cubic Tl₄I₃Br (Im-3m, #229) was studied in r2SCAN+rVV10, averaged at 300 K, where its mean hole effective mass mh* equals 0.59 m_0. Within r2SCAN, of the electrons alone, at long wavelengths, Li2ZrN2 (P-3m1) is found to have a refractive index of 2.610 and a double refraction of 0.549. Within the Bethe-Salpeter equation (on r2SCAN's bands, from G0W0's gap), monoclinic Na₂BeH₄ (P2₁/m, #11) is found to have a calculated optical gap (first bright exciton, based on the G₀W₀ band gap) of 6.54 eV. Within r²SCAN, trigonal RbNa₂Nb₃O₉ (P3c1, #158) is found to have a high-frequency dielectric constant of 4.88.